When Mg2HgSe3 (space group Cmc21, #36) (temperature: 300) is calculated with Boltzmann equation in r2SCAN, the mean lattice thermal conductivity in r2SCAN at 300 K is 1.47 W/(m K), the lattice thermal conductivity in its worst direction at 300 K by the Boltzmann equation in r2SCAN is 1.28 W/(m K), the ratio of the best direction's lattice thermal conductivity to the worst's at 300 K by the Boltzmann equation in r2SCAN is 1.43, the mean width of the phonons, as a share of their frequency, at 300 K by the Boltzmann equation in r2SCAN is 2.63 % and the share of the lattice thermal conductivity that is tunnelling between modes at 300 K by the Boltzmann equation in r2SCAN is 7.60 %.